Simulation summary

Task: estimate the anisotropic Eliashberg theory in PBEsol result for BaIrSi in P213.
Answer: superconducting transition temperature from anisotropic Eliashberg theory 6.6 K

Task: estimate the anisotropic Eliashberg theory in PBEsol result for HgAu4Na in No. 216.
Answer: superconducting transition temperature from anisotropic Eliashberg theory 0.2 K

Q: What does anisotropic Eliashberg theory in PBEsol give for Lu2NiPd in Fm-3m?
A: The superconducting transition temperature from anisotropic Eliashberg theory is 0.0 K.

Q: What does anisotropic Eliashberg theory in PBEsol give for SnGaSr in No. 156?
A: The superconducting transition temperature from anisotropic Eliashberg theory is 4.1 K.

Task: estimate the anisotropic Eliashberg theory in PBEsol result for Pd2YB2C in No. 139.
Answer: superconducting transition temperature from anisotropic Eliashberg theory 22.1 K
Measurements on it find a superconducting temperature of 23.2 K (tetragonal).

Q: What does anisotropic Eliashberg theory in PBEsol give for Heusler InAg2Li?
A: The superconducting transition temperature from anisotropic Eliashberg theory is 0.1 K.

Task: estimate the anisotropic Eliashberg theory in PBEsol result for Sn2Y in No. 65.
Answer: superconducting transition temperature from anisotropic Eliashberg theory 0.3 K

Q: What does anisotropic Eliashberg theory in PBEsol give for Co2YB2 in No. 139?
A: The superconducting transition temperature from anisotropic Eliashberg theory is 0.0 K.

Q: What does anisotropic Eliashberg theory in PBEsol give for PtBaGe2 in No. 63?
A: The superconducting transition temperature from anisotropic Eliashberg theory is 2.2 K.

Task: estimate the anisotropic Eliashberg theory in PBEsol result for NbMoCo in Fmmm.
Answer: superconducting transition temperature from anisotropic Eliashberg theory 5.2 K

Q: What does anisotropic Eliashberg theory in PBEsol give for AcC2 in No. 139?
A: The superconducting transition temperature from anisotropic Eliashberg theory is 0.9 K.

Task: estimate the anisotropic Eliashberg theory in PBEsol result for SnThSe in No. 129.
Answer: superconducting transition temperature from anisotropic Eliashberg theory 0.0 K

Task: estimate the anisotropic Eliashberg theory in PBEsol result for GaSrSi in No. 194.
Answer: superconducting transition temperature from anisotropic Eliashberg theory 7.6 K

Task: estimate the anisotropic Eliashberg theory in PBEsol result for Sc2N in R-3m.
Answer: superconducting transition temperature from anisotropic Eliashberg theory 0.0 K

Q: What does anisotropic Eliashberg theory in PBEsol give for ErNb3C4 in R-3m?
A: The superconducting transition temperature from anisotropic Eliashberg theory is 18.1 K.

Task: estimate the anisotropic Eliashberg theory in PBEsol result for MgY3N in No. 221.
Answer: superconducting transition temperature from anisotropic Eliashberg theory 0.0 K

Task: estimate the anisotropic Eliashberg theory in PBEsol result for Li7B2 in No. 164.
Answer: superconducting transition temperature from anisotropic Eliashberg theory 26.4 K

Task: estimate the anisotropic Eliashberg theory in PBEsol result for Zr2CuSb3 in P-4m2.
Answer: superconducting transition temperature from anisotropic Eliashberg theory 0.6 K

Task: estimate the anisotropic Eliashberg theory in PBEsol result for AgNbLi2B4 in No. 187.
Answer: superconducting transition temperature from anisotropic Eliashberg theory 0.0 K

Task: estimate the anisotropic Eliashberg theory in PBEsol result for La3Ge in No. 63.
Answer: superconducting transition temperature from anisotropic Eliashberg theory 5.9 K

Task: estimate the anisotropic Eliashberg theory in PBEsol result for LiN in No. 47.
Answer: superconducting transition temperature from anisotropic Eliashberg theory 0.0 K

Task: estimate the anisotropic Eliashberg theory in PBEsol result for OsLa in No. 194.
Answer: superconducting transition temperature from anisotropic Eliashberg theory 0.5 K

Q: What does anisotropic Eliashberg theory in PBEsol give for La2CCl in No. 166?
A: The superconducting transition temperature from anisotropic Eliashberg theory is 0.3 K.

Q: What does anisotropic Eliashberg theory in PBEsol give for Al7Li in No. 225?
A: The superconducting transition temperature from anisotropic Eliashberg theory is 0.7 K.